DFT-PBEsol run on trigonal SrAg₂Te₂ in P3̄m1 finished: formation energy from the elements = -0.7 eV/atom
RPA@PBEsol run on L12 Ni₃Fe (remark: doubtful: it includes the strain energy of another functional's geometry) finished: formation energy from the elements = -0.1 eV/atom
BEEF-vdW run on trigonal PbSi₅Ge₆ in P3m1, P = 1 GPa finished: computed energy gap = 0.0 eV
SevenNet-l3i5 (machine-learned potential) run on rhombohedral KNaSrCaI₆ in R3, [112̄0] axis strained by +2%, remaining dimensions unchanged finished: energy relative to the unstrained structure = 1.029 meV/atom, σ_uniaxial (tensile > 0) = 0.359 GPa
DFT (LDA) run on tetragonal Pb₅S₂SeTe₂ in I4mm, P = 2 GPa finished: hole effective mass mh* harmonically averaged over directions = 0.207 m₀
DFT-r2SCAN run on Y2NiGe3 in P6/mmm finished: volume = 20 Å³/atom
DFT (LDA) run on monoclinic Co₂Ge₃ in C2/c finished: N(E) within ~0.2 eV of EF = 0.468 states/eV per atom
DFT-PBEsol run on Na2AgCuTe2 in P-6m2 finished: formation energy from the elements = -0.4 eV/atom
PBEsol+DMFT run on tetragonal RuCoCuAl in P4mm, [001], [110] shear strain component = +2.25% finished: max. long-lived d moment (PM state) = 0.507 Bohr magnetons, maximum instantaneous local moment of a d shell = 1.497 Bohr magnetons, mass enhancement m*/m = 1.597
r2SCAN+D3(BJ)-ATM run on tetragonal Ag₃GaTe₄ in I4̄2m finished: computed energy gap = 0.0 eV
DFT-PBEsol run on tetragonal CoPdCu₄Zn₆ in I4/mmm finished: compression modulus = 147 GPa
BEEF-vdW run on hexagonal Hf₃PdCoPtAl₃ in P6̄ finished: N(E) within ~0.2 eV of EF = 0.470 states/eV per atom
DFT (LDA) run on rhombohedral Na₂Li₂SrP₂ in R3̄m finished: average electron effective mass = 0.38 m₀
OFR2 run on orthorhombic Bi₅SeS₄ in Immm finished: N(E) within ~0.2 eV of EF = 0.554 states/eV per atom
mBEEF run on tetragonal Ti₄Mn₃Fe in I4/mmm, I4/mmm ordered phase, 42% dissimilar pairs finished: N(E) within ~0.4 eV of EF = 1.085 states/eV per atom
SevenNet-l3i5 (machine-learned potential) run on Mg2Co2Si in P4/mbm finished: formation energy from the elements = -0.2 eV/atom
PET-OMat-S (machine-learned potential) run on Ni5AgIn9 in P31m finished: volume = 19 Å³/atom
DFT-r2SCAN run on orthorhombic Nb₃SnC in Cmcm finished: volume = 16 Å³/atom
DFT-r2SCAN run on tetragonal VNi₃Se₄ in P4̄2m finished: N(E) within ~0.4 eV of EF = 0.864 states/eV per atom, energy relative to the P4̄3m ordering = 99.42 meV/atom
r2SCAN+D3(BJ) run on Ti2N2O in P-3m1 finished: hole effective mass mh* harmonically averaged over directions = 0.285 m₀
PBEsol+SOC run on hexagonal Mn₆GaGe in P6̄m2 finished: computed energy gap = 0.0 eV
PET-MAD-S 1.6 (machine-learned potential) run on TaVCo2 in P21/m, at 4 GPa finished: volume = 13 Å³/atom
MACE-MPA-0 (machine-learned potential) run on Co4PtGe4 in I4/mmm finished: formation energy from the elements = 0.1 eV/atom
HSE06+D3(BJ) run on trigonal ZrP₂O₆H₂ in P3̄m1, at the lattice parameters of ZrP₂O₆F₂ finished: computed direct band gap = 6.188 eV
DFT (LDA) run on hexagonal TaRu₂ in P6₄22 finished: N(E) within ~0.2 eV of EF = 1.222 states/eV per atom
DFT-PBEsol run on trigonal SnMo₂Se₂Te₄ in P3m1 (remark: doubtful: it includes the strain energy of another functional's geometry) finished: formation energy from the elements = -0.1 eV/atom
DFT-PBEsol run on trigonal Pt₂Mg₃ in P3̄m1 finished: compression modulus = 93 GPa
DFT-r2SCAN run on monoclinic Ta₂NbTe₄ in Pm finished: N(E) within ~0.4 eV of EF = 0.388 states/eV per atom
HSE06+D3 run on cubic Kr in Fm3̄m, +3% biaxial (111) strain at constant perpendicular cell length finished: average nearest-neighbor distance = 4.295 Å, shortest Kr–neighbor distance in the first coordination shell = 4.295 Å, distance from Kr to its farthest first-shell neighbor = 4.380 Å
DFT (LDA) run on monoclinic Ag₂YGaGeO₆ in C2 finished: computed direct band gap = 1.410 eV
DFT-r2SCAN run on AuPd3 in Cmmm, at 3 GPa finished: length of lattice vector a = 5.569 Å, lattice constant b = 7.908 Å, unit cell dimension c = 2.782 Å, density = 13.99 g/cc, average nearest-neighbor distance = 2.782 Å, shortest Au–neighbor distance in the first coordination shell = 2.782 Å
DFT-r2SCAN run on rhombohedral V₅C₃P₂ in R3̄m, at the lattice parameters of Ti₅C₃P₂ finished: average nearest-neighbor distance = 2.211 Å, average distance from the V site to its first coordination shell = 2.150 Å